According to HISS, an O vacancy with added 2 F near the interface of SiO2 on Si0.75Ge0.25(001) strained to Si (0.4 Å into the amorphous SiO2 from interface 1) (remark: one site in one model; one charge is only metastable; the same calculation in HSE06 missed its lab check) has a +2/0 CTL relative to the Si0.75Ge0.25 VBM of -0.62 eV. At the r²SCAN level, N on Si's site with added H near the interface of pseudomorphic Si0.75Ge0.25 on Si(001) (within Si0.75Ge0.25, 7.9 Å from interface no. 1) (remark: one site in one model; one charge is only metastable; the passivant doesn't stay bonded at the defect; the same calculation in HSE06 missed its lab check) shows a +1/0 CTL relative to the Si0.75Ge0.25 VBM of -0.53 eV and a 0/-1 CTL relative to the Si0.75Ge0.25 VBM of 0.92 eV. According to r²SCAN, a Ge vacancy near the interface of HfO2/SiO2 on Si0.75Ge0.25(001) strained to Si (4.5 Å into the Si0.75Ge0.25 from interface 4, the lower (001) face of Si0.75Ge0.25 against SiO2, at a site bonded to 1 Ge + 3 Si) (remark: one site in one model; one charge is only metastable; a nearby site is lower; a lower state of another sort isn't counted; not converged with the cell's size; the same calculation in HSE06 missed its lab check) has a +1/0 CTL relative to the Si0.75Ge0.25 VBM of -0.05 eV.